First-principles data

At the SOGGA11 level, the neutral H interstitial in orthorhombic BaPd2Al5 (Immm, #71) (32-atom cell) shows an average DOS within approximately ±0.4 eV of the Fermi level of 0.310 states/eV per atom.